According to RPBE//r2SCAN+rVV10, the reaction O-WCl4* + BEt3 → O-WEtCl3* + BEt2Cl (ligand swap with a co-reactant; following O-H* + WCl5 → O-WCl4* + HCl; the grafted W is bonded to one O and one OH of the surface) on α-cristobalite SiO₂(101) surface with a single-silanol density of 4.9 nm⁻² (slab model with a 1.63 nm² lateral cell) (remark: not checked against measurements; the reference surface relaxed to a lower form) has a pre-reaction adsorption energy, negative when bound of 0.37 eV, a net reaction energy including product desorption, from separated reactants to separated products of -0.13 eV, an energy of the separated products relative to the separated reactants, at the best site found of -0.05 eV, a product-complex energy relative to the separated reactants (products adsorbed, not yet desorbed) of 0.62 eV and a product desorption energy of -0.75 eV.